Crystal	Symmetry	System	Functional	Remark	Result
BeSe	F-43m	intrinsic stacking fault on (111)	r2SCAN	-	expansion normal to the fault plane 0.035 Å; change in electron potential energy across the fault in the direction of the cation face -0.011 eV
cubic GaSb	F-43m	(111) coherent twin boundary, rotation twin, p = 2×10²⁰ cm⁻³	r2SCAN	-	expansion normal to the fault plane 0.028 Å
cubic Ge	Fd-3m	intrinsic SF on (111), short supercell	r2SCAN	-	expansion normal to the fault plane 0.035 Å
hexagonal Zr	P63/mmc	I2 stacking fault on (0001), 2% biaxial compressive strain in the plane	r2SCAN	rough	expansion normal to the fault plane 0.04 Å